Calculated properties

Formula; Case; Functional; Volume [Å³/atom]
stannite CuMn2InSe4; -1% [110] uniaxial strain; r²SCAN+rVV10; 24.2